Computed values

Calculations on CaY3O2N2 in #166 with r2SCAN yield a reflectivity difference ΔR between polarisations at λ = 633 nm of 13 points, a ⟨ε_2^inter⟩ (λ = 800–2500 nm) of 10.0, a spectrally averaged (700–1350 nm) volume-normalised absorption of a small nanosphere in water of 31.5 μm² per μm³ and a spectrally averaged (400–700 nm) volume-normalised absorption of a small nanosphere in water of 14.9 μm² per μm³. With Boltzmann equation in the hybrid HSE06, we obtain for Mg2Sn(CN2)N2 in #164 (temperature: 300) an average κ_L at 300 K (HSE06, BTE) of 12.64 W/mK, a κ_L along the lowest-κ direction at 300 K (HSE06, BTE) of 8.22 W/mK, a κ_L,max/κ_L,min at 300 K (HSE06, BTE) of 1.81, an average phonon linewidth-to-frequency ratio at 300 K from the Boltzmann transport equation with HSE06 of 1.78 % and an off-diagonal share of the lattice thermal conductivity at 300 K in an HSE06 BTE calculation of 2.38 %. Calculations on ZnBe31O32 in I-4m2 with r2SCAN yield a V/N of 7.0 Å³ per atom. With r2SCAN, we obtain for calcium yttrium zinc nitride (Ca2Y3Zn2N5) in #139 a ΔH_f of -1.27 eV/atom.